{"formula": "CoMn3Hf2", "sg": "R-3m", "xc": "r2SCAN meta-GGA", "energy of formation [eV/atom]": -0.21}
{"formula": "SnFe3Si", "sg": "R-3m", "xc": "r2SCAN meta-GGA", "energy of formation [eV/atom]": -0.05}